Simulation summary

vacancy-mediated diffusion of substitutional Si paired with a vacancy on the Ni sublattice along the Σ3 (112)[11̄0] symmetric tilt boundary of CsCl-type NiAl by DFT (r2SCAN) (remark: not checked against measurements; the defect's lowest form includes an antisite, and might come apart; a path might leave an antisite behind; a lower path may exist) → migration barrier (along [1-10]) 2.30 eV, migration barrier (along [11-1]) 2.86 eV, migration barrier in the easiest direction minus the bulk's -0.20 eV, migration barrier in the easiest direction minus the bulk's, plus the segregation energy -0.87 eV
adsorbate-free Ag (111) facet, Cl atom (bonded to 3 Ag of the surface) of the adsorbed product of the step MoO2Cl2 → MoO2Cl* + Cl*, adsorbed at a surface density of 0.87 × 10¹⁴ per cm² by PBEsol ΔSCF on r2SCAN+rVV10 geometries (remark: its lab check passed, but had no case like this; the product may have lower forms) → core-level Cl 2p3/2 binding energy (from the Fermi level, calibrated to one measured line) 197.68 eV
sapphire (alumina), Ga_Al–Oᵢ, C1 geometry, q = +1 by HSE06 at r2SCAN's lattice → bond length O-O (at the defect) 1.310 Å
a 4-atom Re cluster on β-Si3N4(10-10) with 4.5 NH2 and 4.5 NH per nm², lowest heaped or upright form by r2SCAN+rVV10 (remark: may include a change of the surface itself) → shortest Re-Re distance within the cluster 2.26 Å, shortest distance to a surface N atom 2.21 Å, net Bader charge on the cluster -0.04 e, net Hirshfeld spin moment on the cluster 1.8 μB, adhesion energy against the free cluster frozen in this shape (positive if bound) 4.65 eV
SrZrO₃ perovskite containing 1 strontium vacancy and 1 oxygen vacancy per 8 formula units, lowest-energy ordering sampled, stress-free Pm structure by r2SCAN+rVV10 (remark: not checked against measurements) → effective coordination number of Zr 5.7, largest displacement of Zr from its ideal site 0.19 Å, largest displacement of O from its ideal site 0.67 Å
V_O–F complex near the o-Hf₀.₅Zr₀.₅O₂(100)/a-SiO₂ interface, 1.9 Å into the a-SiO₂ from interface 1 by HISS (remark: one site in one model; a metastable level in HSE06; the same calculation in HSE06 missed its lab check) → transition level above valence band of orthorhombic Hf0.5Zr0.5O2 (+1/0) 5.16 eV, transition level above valence band of orthorhombic Hf0.5Zr0.5O2 (0/-1) 2.87 eV
gaseous NbMe2, name: dimethylniobium by G0W0@ωB97X-D3(BJ)//ωB97X-D3(BJ) (remark: not checked against measurements) → binding energy of occupied level 7 (counted from the highest, with levels of like energy grouped) 10.2 eV, binding energy of occupied level 8 (counted from the highest, with levels of like energy grouped) 13.6 eV, binding energy of occupied level 9 (counted from the highest, with levels of like energy grouped) 21.4 eV, binding energy of occupied level 10 (counted from the highest, with levels of like energy grouped) 38.3 eV
aqueous cleavage of the Hf-O bond of Hf(OH)3-OTi(OH)3 (a cluster model of doped or mixed HfO2) by acid hydrolysis with H3O⁺, 3 more waters included explicitly, 1 mol dm⁻³ etchant, proceeds by hydrolysis by r2SCAN-D4/SMD//B3LYP-D4 (remark: this method missed its lab check; includes the metal's uptake of water; the metal may hold too few waters; forms with a further bridge, which can be much lower, were left out) → Gibbs energy of the transition state relative to the separated reactants (Hf-O breaks, 25 °C) -7.7 kJ/mol
short-circuited Ru(0001)/Pca2_1-ZrO₂(111)/Ru(0001) heterostructure, 8 cation layers thick, hcp Ru strained to match the film, abrupt interfaces, single domain, polarization relative to cubic fluorite by PBEsol with a finer k-mesh on r2SCAN+rVV10 geometries (remark: the same calculation in r2SCAN+rVV10 missed its lab check; includes any change in the interface's bonding) → change in the electron barrier on polarization switching (pointing away from the electrode minus toward it) -0.22 eV
OH-bearing amorphous InGaZnO₄ in reconstructed form, with OH exchanged for Cl at 3.4 per nm², recoil ejection of InCl from the surface, InCl launched as a whole along the outward normal, its In having 4 bonds to surface O and lying 1.89 Å below the outermost atom, 1.16 nm² surface cell, T = 0 K by r2SCAN+rVV10 on r2SCAN geometries (remark: not checked against measurements; a learned potential made the glass) → frozen-atom removal energy (to take neutral InCl far away with every atom frozen) 8.45 eV
the gas-phase dissociative electron attachment e⁻ + Y(OEt)3 → Y(OEt)2⁻ + OEt by B2GP-PLYP-D3(BJ)//ωB97X-D3(BJ) (remark: not checked against measurements; a structure keeps a stray imaginary mode) → thermochemical threshold energy at 0 K 3.96 eV
a free-standing (001) film of 6 cation layers cut from anatase (I41/amd) TiO2, 2×2 cell, with 6 HF taken up on each face per 57 Å² cell by r2SCAN+rVV10 (remark: not checked against measurements) → change from the bulk in the spacing between cation layers 1 and 2 (counted from the surface, mean of both faces) 2.1 %, change from the bulk in the spacing between cation layers 2 and 3 (counted from the surface, mean of both faces) -0.5 %, change from the bulk in the spacing between cation layers 3 and 4 (counted from the surface, mean of both faces) 0.2 %